First-principles data

formula, symmetry, system, method, remark, result
β-gallium(III) oxide, -, "complex formed by substitutional sulfur on the oxygen site and an oxygen vacancy defect (S_O–v_O), O sites: CN = 3 to Ga, d_avg = 1.91 Å, and CN = 3 to Ga, d_avg = 1.91 Å, M = 1 μB (q = +1), 0 μB (q = 0), metastable at q = 0", HISS, one charge is never the lowest (negative U); this method missed its lab check, (+/0) level relative to the valence band maximum 3.68 eV; donor ionization energy (+/0) 1.71 eV
gallium(III) nitride, -, "complex formed by substitutional fluorine on the nitrogen site and substitutional germanium on the gallium site (F_N–Ge_Ga), overall spin moment 0 μB when the defect charge is +3, 1 μB when it is +2", HISS, one charge is never the lowest (negative U); the pair isn't bound at some charges; this method missed its lab check, (3+/2+) level relative to the valence band maximum 1.94 eV; (3+/2+) level's depth below the conduction band minimum 2.12 eV
Aurivillius-phase SBT, Cmc2_1, substitutional zinc on the tantalum site (Zn_Ta), DD-RSH-CAM, a charge may not be stable; the carriers may be the host's own, (3+/2+) level relative to the valence band maximum 0.02 eV
ordered Hf0.5Zr0.5O2, Pc, "complex formed by substitutional fluorine on the oxygen site and substitutional yttrium on the zirconium site (F_O–Y_Zr), ordered phase of the alloy, minimum-energy defect configuration at each q", r²SCAN, one charge would lose its carrier to a band; not checked against measurements, (0/2−) level relative to the valence band maximum 4.59 eV; rate of change with pressure of E_T − E_V for the (0/-2) level 13 meV/GPa; pressure coefficient of the depth of the (0/-2) charge transition level below the conduction band edge 0 meV/GPa
sapphire (aluminum oxide), -, "substitutional carbon on the aluminum site (C_Al), overall spin moment 1 μB when the defect charge is -2, 2 μB when it is -3", HISS, one charge is never the lowest (negative U); the spin is unsure; this method missed its lab check, (2−/3−) level relative to the valence band maximum 6.58 eV; (2−/3−) level's depth below the conduction band minimum 2.87 eV
silicon, -, "complex formed by platinum at a substitutional site and sulfur at a substitutional site (Pt_Si–S_Si), charge-state-specific ground-state geometry", DD-r2SCAN, the spin is unsure, (+/0) level relative to the valence band maximum 0.66 eV; rate of change with pressure of E_T − E_V for the (+1/0) level -3 meV/GPa; pressure coefficient of the depth of the (+1/0) charge transition level below the conduction band edge -14 meV/GPa
tetragonal hafnia, -, substitutional gadolinium on the hafnium site (Gd_Hf), HSE, "the host's gap may be too narrow; set by a bond between the host's own atoms, which hardly bind the guest; not checked against measurements; 4f levels left out", (+/−) level relative to the valence band maximum 1.47 eV; (+/−) level's depth below the conduction band minimum 4.86 eV
2H-WSe2, P63/mmc, "N on Se's site, net spin 1 μB at charge 0 and 0 μB at charge -1", r²SCAN, this method missed its lab check, acceptor ionization energy (0/−) 0.23 eV; (0/−) level's depth below the conduction band minimum 0.85 eV
4H-silicon carbide, -, "complex formed by a silicon vacancy defect and the fluorine interstitial (v_Si–F_i), at the k site of Si, total magnetic moment 2 μ_B for q = -1 and 1 μ_B for q = -2", DD-r2SCAN, the spin is unsure, (−/2−) level relative to the valence band maximum 2.64 eV; (−/2−) level's depth below the conduction band minimum 0.86 eV
gallium(III) phosphide, -, "gallium vacancy defect (v_Ga), overall spin moment 1 μB when the defect charge is -2, 0 μB when it is -3", HSE, -, (2−/3−) level relative to the valence band maximum 1.12 eV; (2−/3−) level's depth below the conduction band minimum 1.14 eV
an extra Mo atom in densified amorphous SiO2, -, mean over cells' lowest sites, HSE06 on r2SCAN geometries, not checked against measurements; the glass is a bond-switching model, (3+/2+) level relative to the valence band maximum 2.02 eV; (2+/+) level relative to the valence band maximum 3.59 eV; (+/0) level relative to the valence band maximum 4.50 eV
gallium(III) arsenide, -, "complex formed by antisite gallium on the arsenic sublattice and an arsenic vacancy defect (Ga_As–v_As), charge-state-specific ground-state geometry", r²SCAN, -, acceptor ionization energy (0/−) 0.32 eV; rate of change with pressure of E_T − E_V for the (0/-1) level 13 meV/GPa; pressure coefficient of the depth of the (0/-1) charge transition level below the conduction band edge 98 meV/GPa